CaLaRuZn4 (P4/nmm) / r2SCAN+rVV10 / mean atomic volume 19.2 Å³ per atom
RbY2H6 (I4/mmm) / r2SCAN / mean atomic volume 14.4 Å³ per atom